Calculated properties

formula, symmetry, case, functional, remark, result
InGaZnO4, P2/m, "complex formed by a F interstitial defect and a F interstitial defect (F_i–F_i), Ga and Zn ordered in rows, charge -1, spin 1/2, about Cs symmetry, nucleus: F with 1 Ga at 1.89 Å and 1 Zn at 1.99 Å, part of the defect, 2.61 Å from the atom with the most spin, mean of 2 alike", r2SCAN on HSE06 geometries, this charge is never the stable one; in a test radical the isotropic part was over 25% off the all-electron value, ¹⁹F isotropic hyperfine interaction A_iso -7.69 MHz; ¹⁹F axial hyperfine parameter (A∥ − a_iso)/2 11.3 MHz
hydroxylated (101) face of α-cristobalite (SiO2) bearing 4.9 Q³ silanols per nm², -, "etch step (*O)3SiF + HF(g) + MeOH(g) → (*O)2SiF2 + *OH + CH3OH(g) (HF breaking the Si-O back bond, with MeOH as the proton's relay), supercell cross-section 1.63 nm²", RPBE//r2SCAN+rVV10, r2SCAN+rVV10 missed its lab check on barriers, activation energy from the adsorbed state 2.06 eV; barrier height relative to the separated reactants 1.28 eV; reverse activation barrier with respect to the adsorbed final state 0.85 eV